a dielectric-dependent hybrid+SOC run on Sr0.5Pb0.5Zr0.5Sn0.5O3/La0.5Bi0.5Sc0.5In0.5O3 heterojunction, (001) orientation, at the in-plane lattice constant of KTaO3 (remark: this method failed a lab check: barrier for electrons) finished: conduction band discontinuity ΔEc (positive if higher in La0.5Bi0.5Sc0.5In0.5O3) = 0.149 eV
a dielectric-dependent hybrid+SOC run on KTaxSb1−xO3 (x = 0.5)/KxAg1−xSbO3 (x = 0.5) heterojunction, (001) orientation, at the in-plane lattice constant of KTaO3 (remark: this method failed a lab check: barrier for electrons) finished: conduction band discontinuity ΔEc (positive if higher in K0.5Ag0.5SbO3) = -3.005 eV
HSE06+SOC run on In0.1875Ga0.8125As0.1875Sb0.8125/InAs on InAs(001) finished: conduction band discontinuity ΔEc (positive if higher in InAs) = -0.601 eV, valence band discontinuity ΔEv (positive if higher in In0.1875Ga0.8125As0.1875Sb0.8125) = 0.538 eV, theoretical bandgap of In0.1875Ga0.8125As0.1875Sb0.8125 = 0.363 eV, theoretical bandgap of InAs = 0.300 eV
a dielectric-dependent hybrid+SOC run on K0.5Ag0.5NbO3/BaZr0.25Ge0.75O3 on BaZr0.25Ge0.75O3(001) (remark: this method failed a lab check: barrier for electrons) finished: conduction band discontinuity ΔEc (positive if higher in BaZr0.25Ge0.75O3) = 1.002 eV
HSE06+SOC run on In0.625Ga0.375As0.1875P0.8125/InP heterojunction, (001) orientation, at the in-plane lattice constant of InP finished: conduction band discontinuity ΔEc (positive if higher in InP) = -0.018 eV, valence band discontinuity ΔEv (positive if higher in In0.625Ga0.375As0.1875P0.8125) = 0.210 eV, theoretical bandgap of In0.625Ga0.375As0.1875P0.8125 = 1.192 eV, theoretical bandgap of InP = 1.384 eV
HSE06+SOC run on In0.125Al0.875As0.5P0.5/InxAl1−xP (x = 0.5) heterojunction, (001) orientation, at the in-plane lattice constant of GaAs finished: conduction band discontinuity ΔEc (positive if higher in In0.5Al0.5P) = 0.137 eV, valence band discontinuity ΔEv (positive if higher in In0.125Al0.875As0.5P0.5) = 0.109 eV, theoretical bandgap of In0.125Al0.875As0.5P0.5 = 1.953 eV, theoretical bandgap of In0.5Al0.5P = 2.199 eV
HSE06+SOC run on GaSb/Al0.5Ga0.5Sb on InAs(001) finished: conduction band discontinuity ΔEc (positive if higher in Al0.5Ga0.5Sb) = 0.346 eV, valence band discontinuity ΔEv (positive if higher in GaSb) = 0.221 eV, theoretical bandgap of GaSb = 0.610 eV, theoretical bandgap of Al0.5Ga0.5Sb = 1.177 eV
HSE06+SOC run on InAs0.0625P0.9375/In0.875Al0.125As0.5625P0.4375 on InP(001) finished: conduction band discontinuity ΔEc (positive if higher in In0.875Al0.125As0.5625P0.4375) = -0.060 eV, valence band discontinuity ΔEv (positive if higher in InAs0.0625P0.9375) = -0.214 eV, theoretical bandgap of InAs0.0625P0.9375 = 1.309 eV, theoretical bandgap of In0.875Al0.125As0.5625P0.4375 = 1.036 eV
HSE06+SOC run on Al0.625Ga0.375P/GaP on GaP(110) finished: conduction band discontinuity ΔEc (positive if higher in GaP) = 0.380 eV, valence band discontinuity ΔEv (positive if higher in Al0.625Ga0.375P) = -0.360 eV, theoretical bandgap of Al0.625Ga0.375P = 2.199 eV, theoretical bandgap of GaP = 2.218 eV
HSE06+SOC run on GaAs1−xPx (x = 0.125)/MgS1−xTex (x = 0.0625) heterojunction, (110) orientation, at the in-plane lattice constant of Ge (remark: this method failed a lab check: barrier for electrons) finished: conduction band discontinuity ΔEc (positive if higher in MgS0.9375Te0.0625) = 0.451 eV
HSE06+SOC run on InxAl1−xP (x = 0.375)/In0.5Ga0.5As0.875P0.125 heterojunction, (110) orientation, at the in-plane lattice constant of GaAs finished: conduction band discontinuity ΔEc (positive if higher in In0.5Ga0.5As0.875P0.125) = -0.342 eV, valence band discontinuity ΔEv (positive if higher in In0.375Al0.625P) = -0.933 eV, theoretical bandgap of In0.375Al0.625P = 2.192 eV, theoretical bandgap of In0.5Ga0.5As0.875P0.125 = 0.917 eV
HSE06+SOC run on In0.1875Al0.5Ga0.3125As0.4375Sb0.5625/InAs heterojunction, (001) orientation, at the in-plane lattice constant of InAs finished: conduction band discontinuity ΔEc (positive if higher in InAs) = -1.000 eV, valence band discontinuity ΔEv (positive if higher in In0.1875Al0.5Ga0.3125As0.4375Sb0.5625) = 0.244 eV, theoretical bandgap of In0.1875Al0.5Ga0.3125As0.4375Sb0.5625 = 1.056 eV, theoretical bandgap of InAs = 0.300 eV
HSE06+SOC run on InxGa1−xP (x = 0.375)/AlAs heterojunction, (001) orientation, at the in-plane lattice constant of AlAs finished: conduction band discontinuity ΔEc (positive if higher in AlAs) = -0.074 eV, valence band discontinuity ΔEv (positive if higher in In0.375Ga0.625P) = 0.149 eV, theoretical bandgap of In0.375Ga0.625P = 1.918 eV, theoretical bandgap of AlAs = 1.992 eV
HSE06+SOC run on In0.5Al0.5As0.5Sb0.5/GaSb heterojunction, (001) orientation, at the in-plane lattice constant of GaSb finished: conduction band discontinuity ΔEc (positive if higher in GaSb) = 0.057 eV, valence band discontinuity ΔEv (positive if higher in In0.5Al0.5As0.5Sb0.5) = -0.501 eV, theoretical bandgap of In0.5Al0.5As0.5Sb0.5 = 1.034 eV, theoretical bandgap of GaSb = 0.589 eV
HSE06+SOC run on In0.8125Al0.1875As0.6875P0.3125/InP heterojunction, (001) orientation, at the in-plane lattice constant of InP finished: conduction band discontinuity ΔEc (positive if higher in InP) = 0.068 eV, valence band discontinuity ΔEv (positive if higher in In0.8125Al0.1875As0.6875P0.3125) = 0.275 eV, theoretical bandgap of In0.8125Al0.1875As0.6875P0.3125 = 1.041 eV, theoretical bandgap of InP = 1.384 eV
HSE06+SOC run on HgxCd1−xS (x = 0.4375)/ZnxMg1−xSe (x = 0.375) heterojunction, (001) orientation, at the in-plane lattice constant of InP finished: conduction band discontinuity ΔEc (positive if higher in Zn0.375Mg0.625Se) = 1.450 eV, valence band discontinuity ΔEv (positive if higher in Hg0.4375Cd0.5625S) = 0.191 eV, theoretical bandgap of Hg0.4375Cd0.5625S = 1.268 eV, theoretical bandgap of Zn0.375Mg0.625Se = 2.909 eV
HSE06+SOC run on AlxGa1−xP (x = 0.25)/GaP heterojunction, (001) orientation, at the in-plane lattice constant of GaAs0.125P0.875 finished: conduction band discontinuity ΔEc (positive if higher in GaP) = 0.106 eV, valence band discontinuity ΔEv (positive if higher in Al0.25Ga0.75P) = -0.157 eV, theoretical bandgap of Al0.25Ga0.75P = 2.203 eV, theoretical bandgap of GaP = 2.152 eV
a dielectric-dependent hybrid+SOC run on CaTiO3/LaAlO3 heterojunction, (001) orientation, at the in-plane lattice constant of LSAT (remark: this method failed a lab check: barrier for electrons) finished: conduction band discontinuity ΔEc (positive if higher in LaAlO3) = 1.472 eV
HSE06+SOC run on MgS/CdxMg1−xS (x = 0.25) heterojunction, (001) orientation, at the in-plane lattice constant of GaAs finished: conduction band discontinuity ΔEc (positive if higher in Cd0.25Mg0.75S) = -0.510 eV, valence band discontinuity ΔEv (positive if higher in MgS) = -0.319 eV, theoretical bandgap of MgS = 4.534 eV, theoretical bandgap of Cd0.25Mg0.75S = 3.705 eV
HSE06+SOC run on In0.0625Al0.9375As0.25Sb0.75/In0.125Ga0.875As0.3125Sb0.6875 on GaSb(110) finished: conduction band discontinuity ΔEc (positive if higher in In0.125Ga0.875As0.3125Sb0.6875) = -0.842 eV, valence band discontinuity ΔEv (positive if higher in In0.0625Al0.9375As0.25Sb0.75) = -0.425 eV, theoretical bandgap of In0.0625Al0.9375As0.25Sb0.75 = 1.486 eV, theoretical bandgap of In0.125Ga0.875As0.3125Sb0.6875 = 0.218 eV
HSE06+SOC run on AlP1−xSbx (x = 0.3125)/AlAs heterojunction, (001) orientation, at the in-plane lattice constant of AlAs finished: conduction band discontinuity ΔEc (positive if higher in AlAs) = 0.150 eV, valence band discontinuity ΔEv (positive if higher in AlP0.6875Sb0.3125) = 0.397 eV, theoretical bandgap of AlP0.6875Sb0.3125 = 1.446 eV, theoretical bandgap of AlAs = 1.992 eV
HSE06+SOC run on Si/Si1−xGex (x = 0.1875) heterojunction, (110) orientation, at the in-plane lattice constant of Si finished: conduction band discontinuity ΔEc (positive if higher in Si0.8125Ge0.1875) = 0.039 eV, valence band discontinuity ΔEv (positive if higher in Si) = -0.207 eV, theoretical bandgap of Si = 1.123 eV, theoretical bandgap of Si0.8125Ge0.1875 = 0.955 eV
HSE06+SOC run on Si1−xGex (x = 0.375)/Si1−xGex (x = 0.0625) heterojunction, (001) orientation, at the in-plane lattice constant of Si0.9375Ge0.0625 finished: conduction band discontinuity ΔEc (positive if higher in Si0.9375Ge0.0625) = -0.116 eV, valence band discontinuity ΔEv (positive if higher in Si0.625Ge0.375) = 0.325 eV, theoretical bandgap of Si0.625Ge0.375 = 0.885 eV, theoretical bandgap of Si0.9375Ge0.0625 = 1.094 eV
HSE06+SOC run on Si1−xGex (x = 0.71875)/Ge heterojunction, (001) orientation, at the in-plane lattice constant of Si0.25Ge0.75 finished: conduction band discontinuity ΔEc (positive if higher in Ge) = 0.067 eV, valence band discontinuity ΔEv (positive if higher in Si0.28125Ge0.71875) = -0.280 eV, theoretical bandgap of Si0.28125Ge0.71875 = 0.917 eV, theoretical bandgap of Ge = 0.704 eV
HSE06+SOC run on AlAs1−xSbx (x = 0.5)/In0.4375Al0.4375Ga0.125As heterojunction, (001) orientation, at the in-plane lattice constant of InP finished: conduction band discontinuity ΔEc (positive if higher in In0.4375Al0.4375Ga0.125As) = -0.476 eV, valence band discontinuity ΔEv (positive if higher in AlAs0.5Sb0.5) = 0.202 eV, theoretical bandgap of AlAs0.5Sb0.5 = 1.566 eV, theoretical bandgap of In0.4375Al0.4375Ga0.125As = 1.293 eV
a dielectric-dependent hybrid+SOC run on SrHfxTi1−xO3 (x = 0.75)/PbTiO3 heterojunction, (001) orientation, at the in-plane lattice constant of SrHf0.75Ti0.25O3 (remark: this method failed a lab check: barrier for electrons) finished: conduction band discontinuity ΔEc (positive if higher in PbTiO3) = -1.135 eV
HSE06+SOC run on AlAs1−xSbx (x = 0.4375)/InP heterojunction, (001) orientation, at the in-plane lattice constant of InP finished: conduction band discontinuity ΔEc (positive if higher in InP) = -0.554 eV, valence band discontinuity ΔEv (positive if higher in AlAs0.5625Sb0.4375) = 0.386 eV, theoretical bandgap of AlAs0.5625Sb0.4375 = 1.553 eV, theoretical bandgap of InP = 1.384 eV
HSE06+SOC run on Al0.875Ga0.125As0.3125Sb0.6875/In0.25Al0.625Ga0.125As heterojunction, (110) orientation, at the in-plane lattice constant of InP finished: conduction band discontinuity ΔEc (positive if higher in In0.25Al0.625Ga0.125As) = -0.235 eV, valence band discontinuity ΔEv (positive if higher in Al0.875Ga0.125As0.3125Sb0.6875) = 0.551 eV, theoretical bandgap of Al0.875Ga0.125As0.3125Sb0.6875 = 1.157 eV, theoretical bandgap of In0.25Al0.625Ga0.125As = 1.473 eV
HSE06+SOC run on AlxGa1−xSb (x = 0.5625)/AlSb heterojunction, (001) orientation, at the in-plane lattice constant of AlSb finished: conduction band discontinuity ΔEc (positive if higher in AlSb) = 0.104 eV, valence band discontinuity ΔEv (positive if higher in Al0.5625Ga0.4375Sb) = 0.227 eV, theoretical bandgap of Al0.5625Ga0.4375Sb = 1.212 eV, theoretical bandgap of AlSb = 1.543 eV
HSE06+SOC run on CdS/Hg0.25Cd0.75S on Hg0.25Cd0.75S(110) finished: conduction band discontinuity ΔEc (positive if higher in Hg0.25Cd0.75S) = -0.314 eV, valence band discontinuity ΔEv (positive if higher in CdS) = -0.177 eV, theoretical bandgap of CdS = 2.099 eV, theoretical bandgap of Hg0.25Cd0.75S = 1.608 eV
HSE06+SOC run on InxAl1−xP (x = 0.9375)/InxGa1−xAs (x = 0.875) heterojunction, (001) orientation, at the in-plane lattice constant of InP finished: conduction band discontinuity ΔEc (positive if higher in In0.875Ga0.125As) = -0.544 eV, valence band discontinuity ΔEv (positive if higher in In0.9375Al0.0625P) = -0.570 eV, theoretical bandgap of In0.9375Al0.0625P = 1.483 eV, theoretical bandgap of In0.875Ga0.125As = 0.369 eV
HSE06+SOC run on In0.75Ga0.25As0.375Sb0.625/AlxGa1−xSb (x = 0.9375) heterojunction, (110) orientation, at the in-plane lattice constant of GaSb finished: conduction band discontinuity ΔEc (positive if higher in Al0.9375Ga0.0625Sb) = 0.925 eV, valence band discontinuity ΔEv (positive if higher in In0.75Ga0.25As0.375Sb0.625) = 0.348 eV, theoretical bandgap of Al0.9375Ga0.0625Sb = 1.399 eV